indium zinc oxide (amorphous, 1 In per 1 Zn), 9 non-hydroxyl O atoms (those within 4 Å of the defect) at interstitial H (charge -1; as a hydroxyl; nearest metals Zn at 2.4 Å, Zn at 2.5 Å, Zn at 2.8 Å, Zn at 2.8 Å and Zn at 2.8 Å)
functional: r²SCAN
remark: not checked against measurements; a learned potential made the glass; it may ionize in a larger cell; metals trap two of the electrons, and in HSE06 such forms are almost never as stable as charge +1; without the cell's charged background, about 0.2 eV higher per unit of positive charge
mean initial-state ΔEB(O 1s) relative to the same atoms with no defect: -0.06 eV

a-In–Ga–Zn–O with cation ratio In:Ga:Zn = 2:1:2, 11 non-hydroxyl O atoms (those within 4 Å of the defect) at interstitial H (charge -1; as a hydroxyl; nearest metals Zn at 2.4 Å, Zn at 2.5 Å, In at 2.7 Å, In at 2.9 Å and In at 3.0 Å)
functional: r²SCAN
remark: not checked against measurements; a learned potential made the glass; it may ionize in a larger cell; metals trap two of the electrons, and in HSE06 such forms are almost never as stable as charge +1; includes a lasting rearrangement of the glass; without the cell's charged background, about 0.2 eV higher per unit of positive charge
mean initial-state ΔEB(O 1s) relative to the same atoms with no defect: -0.08 eV

a-In–Ga–Zn–O with cation ratio In:Ga:Zn = 3:2:1, 16 O atoms (those within 4 Å of the defect) at an O vacancy with one H 2.4 Å away (charge -1; as H on metal; the missing O was bonded to 1 In, 1 Ga and 2 Zn; the metals nearest to the vacant site are In at 1.7 Å, In at 1.9 Å, Ga at 2.5 Å, In at 2.5 Å and In at 3.4 Å)
functional: r²SCAN
remark: not checked against measurements; a learned potential made the glass; it may ionize in a larger cell; metals trap two of the electrons, and in HSE06 such forms are almost never as stable as charge +1; without the cell's charged background, about 0.2 eV higher per unit of positive charge
mean initial-state ΔEB(O 1s) relative to the same atoms with no defect: -0.09 eV

amorphous In-Zn oxide (In:Zn = 5:1), 16 O atoms (those within 4 Å of the defect) at an O vacancy with one H 2.1 Å away (charge -1; as H on metal; the missing O was bonded to 3 In; the metals nearest to the vacant site are In at 1.7 Å, In at 1.8 Å, In at 2.2 Å, In at 3.6 Å and In at 3.9 Å)
functional: r²SCAN
remark: not checked against measurements; a learned potential made the glass; the structure isn't a minimum in HSE06; metals trap two of the electrons, and in HSE06 such forms are almost never as stable as charge +1; without the cell's charged background, about 0.2 eV higher per unit of positive charge
mean initial-state ΔEB(O 1s) relative to the same atoms with no defect: 0.00 eV

a-In–Ga–Zn–O with cation ratio In:Ga:Zn = 1:2:1, 11 O atoms (those within 4 Å of the defect) at an O vacancy (charge 0; the missing O was bonded to 1 In and 2 Ga; nearest metals Ga at 1.6 Å, In at 1.9 Å, Ga at 2.4 Å, Zn at 2.8 Å and In at 3.6 Å)
functional: r²SCAN
remark: not checked against measurements; a learned potential made the glass
mean initial-state ΔEB(O 1s) relative to the same atoms with no defect: 0.02 eV

a-In–Ga–Zn–O with cation ratio In:Ga:Zn = 4:1:1, 13 non-hydroxyl O atoms (those within 4 Å of the defect) at interstitial H (charge +1; as a hydroxyl; nearest metals In at 2.5 Å, Zn at 2.5 Å, In at 2.6 Å, In at 2.8 Å and In at 3.0 Å)
functional: r²SCAN
remark: not checked against measurements; a learned potential made the glass; without the cell's charged background, about 0.2 eV higher per unit of positive charge
mean initial-state ΔEB(O 1s) relative to the same atoms with no defect: 0.10 eV

a-In–Ga–Zn–O with cation ratio In:Ga:Zn = 1:4:1, 12 non-hydroxyl O atoms (those within 4 Å of the defect) at interstitial H (charge -1; as a hydroxyl; nearest metals Zn at 2.4 Å, Ga at 2.4 Å, Ga at 2.4 Å, Ga at 2.5 Å and Ga at 2.7 Å)
functional: r²SCAN
remark: not checked against measurements; a learned potential made the glass; metals trap two of the electrons, and in HSE06 such forms are almost never as stable as charge +1; includes a lasting rearrangement of the glass; without the cell's charged background, about 0.2 eV higher per unit of positive charge
mean initial-state ΔEB(O 1s) relative to the same atoms with no defect: -0.20 eV

amorphous Ga-Zn oxide (Ga:Zn = 1:1), 13 non-hydroxyl O atoms (those within 4 Å of the defect) at interstitial H (charge -1; as a hydroxyl; nearest metals Zn at 2.4 Å, Ga at 2.4 Å, Zn at 2.4 Å, Zn at 2.6 Å and Ga at 3.2 Å)
functional: r²SCAN
remark: not checked against measurements; a learned potential made the glass; metals trap two of the electrons; includes a lasting rearrangement of the glass; without the cell's charged background, about 0.2 eV higher per unit of positive charge
mean initial-state ΔEB(O 1s) relative to the same atoms with no defect: -0.26 eV

indium gallium oxide (amorphous, 2 In per 1 Ga), 13 O atoms (those within 4 Å of the defect) at interstitial H (charge -1; as H on metal; nearest metals In at 1.8 Å, In at 2.0 Å, In at 2.1 Å, Ga at 3.2 Å and In at 3.5 Å)
functional: r²SCAN
remark: not checked against measurements; a learned potential made the glass; usually not the lowest form at this charge; without the cell's charged background, about 0.2 eV higher per unit of positive charge
mean initial-state ΔEB(O 1s) relative to the same atoms with no defect: 0.01 eV

a-In–Ga–Zn–O with cation ratio In:Ga:Zn = 3:1:1, 13 non-hydroxyl O atoms (those within 4 Å of the defect) at interstitial H (charge +1; as a hydroxyl; nearest metals Ga at 2.4 Å, In at 2.6 Å, Ga at 2.6 Å, In at 2.9 Å and In at 2.9 Å)
functional: r²SCAN
remark: not checked against measurements; a learned potential made the glass; without the cell's charged background, about 0.2 eV higher per unit of positive charge
mean initial-state ΔEB(O 1s) relative to the same atoms with no defect: 0.12 eV

a-In–Ga–Zn–O with cation ratio In:Ga:Zn = 2:3:1, 12 O atoms (those within 4 Å of the defect) at an O vacancy (charge 0; the missing O was bonded to 1 In and 2 Ga; nearest metals Ga at 1.6 Å, In at 1.7 Å, Ga at 2.8 Å, Ga at 3.2 Å and Ga at 3.6 Å)
functional: r²SCAN
remark: not checked against measurements; a learned potential made the glass; includes a lasting rearrangement of the glass
mean initial-state ΔEB(O 1s) relative to the same atoms with no defect: -0.02 eV

a-In–Ga–Zn–O with cation ratio In:Ga:Zn = 1:3:2, 12 O atoms (those within 4 Å of the defect) at an O vacancy holding one H (charge +1; as H on metal; the missing O was bonded to 1 Ga and 3 Zn; nearest metals Zn at 1.9 Å, Zn at 1.9 Å, Ga at 2.4 Å, Zn at 3.0 Å and Ga at 3.4 Å)
functional: r²SCAN
remark: not checked against measurements; a learned potential made the glass; without the cell's charged background, about 0.2 eV higher per unit of positive charge
mean initial-state ΔEB(O 1s) relative to the same atoms with no defect: 0.00 eV

a-In–Ga–Zn–O with cation ratio In:Ga:Zn = 1:3:6, 11 O atoms (those within 4 Å of the defect) at an O vacancy (charge +2; the missing O was bonded to 4 Zn; nearest metals Zn at 2.4 Å, Zn at 2.8 Å, Zn at 3.0 Å, Zn at 3.1 Å and Ga at 3.6 Å)
functional: r²SCAN
remark: not checked against measurements; a learned potential made the glass; includes a lasting rearrangement of the glass; without the cell's charged background, about 0.2 eV higher per unit of positive charge
mean initial-state ΔEB(O 1s) relative to the same atoms with no defect: 0.16 eV

gallium zinc oxide (amorphous, 1 Ga per 2 Zn), 13 non-hydroxyl O atoms (those within 4 Å of the defect) at interstitial H (charge -1; as a hydroxyl; nearest metals Ga at 2.3 Å, Ga at 2.5 Å, Ga at 2.5 Å, Zn at 3.0 Å and Zn at 3.5 Å)
functional: r²SCAN
remark: not checked against measurements; a learned potential made the glass; metals trap two of the electrons, and in HSE06 such forms are almost never as stable as charge +1; without the cell's charged background, about 0.2 eV higher per unit of positive charge
mean initial-state ΔEB(O 1s) relative to the same atoms with no defect: -0.12 eV

amorphous In-Zn oxide (In:Zn = 1:2), 10 O atoms (those within 4 Å of the defect) at interstitial H (charge -1; as H on metal; nearest metals Zn at 1.6 Å, In at 1.8 Å, Zn at 2.3 Å, Zn at 3.3 Å and In at 3.4 Å)
functional: r²SCAN
remark: not checked against measurements; a learned potential made the glass; usually not the lowest form at this charge; without the cell's charged background, about 0.2 eV higher per unit of positive charge
mean initial-state ΔEB(O 1s) relative to the same atoms with no defect: -0.11 eV